compound & symmetry & functional & result \\
\hline
TiNa₆Cl₈ & R3̄m, #166 & r2SCAN+U & average atomic basin volume of sodium from Bader analysis 9.2 Å^3; average atomic basin volume of titanium from Bader analysis 12.1 Å^3; average atomic basin volume of chlorine from Bader analysis 34.5 Å^3 \\
Mn₃Li₂I₈ & R3̄m, #166 & r2SCAN+U+rVV10 & average atomic basin volume of lithium from Bader analysis 4.8 Å^3; average atomic basin volume of manganese from Bader analysis 13.5 Å^3; average atomic basin volume of iodine from Bader analysis 47.7 Å^3 \\